DFT (LDA) run on BaTiO3 [Amm2], +1.5% biaxial strain in the (010) plane, other dimensions held finished: electron band mass = 0.75 m0 [measured: unstrained BaTiO3 (P4mm): electron mass 6.5 m_e]
PBE+D3(BJ) run on Sb2SSeI2, sheet, -1.5% biaxial strain in its plane (remark: doubtful) finished: electron band mass = 0.50 m0
DFT-PBEsol run on Sc3In2N5 [R-3m], -3% biaxial strain in the (0001) plane finished: electron band mass = 0.54 m0
DFT-PBEsol run on HfZrGe₂O₈ [#25] finished: electron band mass = 0.25 m0
DFT-PBE run on BaSrHfZrO₆ [#10], under 8 GPa pressure finished: electron band mass = 0.51 m0
DFT (r2SCAN) run on Lu₂ScAlO₆ [#87] finished: electron band mass = 0.89 m0
DFT (LDA) run on cristobalite-like germanium diselenide [#122], -2.4% [100] uniaxial strain finished: electron band mass = 0.50 m0
DFT-PBEsol run on cubic LAO, +2.4% equibiaxial strain in (001), other strain components zero finished: electron band mass = 0.53 m0
PBE+D3 run on Rb₄Si₂GeCS₂ [#8], +2.4% [100] uniaxial strain finished: electron band mass = 0.26 m0
rev-vdW-DF2 run on Si₃C₅ [#8], in the Ge₃C₅ lattice finished: electron band mass = 0.57 m0
r2SCAN+rVV10 run on ordered In₀.₂Al₀.₈Sb [#160] (remark: doubtful) finished: electron band mass = 0.30 m0
DFT (r2SCAN) run on MgCdZn₂Si₂O₈ [#5], -1.5% equibiaxial strain in (010) finished: electron band mass = 0.37 m0
DFT (r2SCAN) run on MnTi₂PbO₆ [#146] (remark: doubtful) finished: electron band mass = 2.03 m0
DFT (r2SCAN) run on SrGeTi₂O₆ [#99] (remark: doubtful) finished: electron band mass = 1.06 m0
DFT (LDA) run on ordered W₀.₂₅Mo₀.₇₅Te₂ [#25], -1.6% equibiaxial strain in (010) (remark: doubtful) finished: electron band mass = 0.44 m0
DFT-PBE run on InGaS₃ [#12], -2% equibiaxial strain in (100) finished: electron band mass = 0.14 m0